{"compound": "gaseous PbMe4", "system": "name: tetramethyllead", "method": "G0W0@ωB97X-D3(BJ)//ωB97X-D3(BJ)", "negative of the energy of occupied level 1 relative to vacuum, counted from the highest, degenerate levels grouped [eV]": 9.6}
{"compound": "gaseous CoH(cod)", "system": "name: (1,5-cyclooctadiene)hydridocobalt", "method": "G0W0@ωB97X-D3(BJ)//ωB97X-D3(BJ)", "remark": "not checked against measurements; a ground state's spin is unsure", "negative of the energy of occupied level 1 relative to vacuum, counted from the highest, degenerate levels grouped [eV]": 6.9, "negative of the energy of occupied level 2 relative to vacuum, counted from the highest, degenerate levels grouped [eV]": 7.1, "negative of the energy of occupied level 3 relative to vacuum, counted from the highest, degenerate levels grouped [eV]": 7.1, "negative of the energy of occupied level 4 relative to vacuum, counted from the highest, degenerate levels grouped [eV]": 7.4, "negative of the energy of occupied level 5 relative to vacuum, counted from the highest, degenerate levels grouped [eV]": 8.3, "negative of the energy of occupied level 6 relative to vacuum, counted from the highest, degenerate levels grouped [eV]": 8.4}
{"compound": "gaseous FeCl2", "system": "name: iron dichloride", "method": "G0W0@ωB97X-D3(BJ)//ωB97X-D3(BJ)", "remark": "not checked against measurements", "negative of the energy of occupied level 1 relative to vacuum, counted from the highest, degenerate levels grouped [eV]": 10.6, "negative of the energy of occupied level 2 relative to vacuum, counted from the highest, degenerate levels grouped [eV]": 11.4, "negative of the energy of occupied level 3 relative to vacuum, counted from the highest, degenerate levels grouped [eV]": 11.9, "negative of the energy of occupied level 4 relative to vacuum, counted from the highest, degenerate levels grouped [eV]": 12.1, "negative of the energy of occupied level 5 relative to vacuum, counted from the highest, degenerate levels grouped [eV]": 12.2, "negative of the energy of occupied level 6 relative to vacuum, counted from the highest, degenerate levels grouped [eV]": 12.5}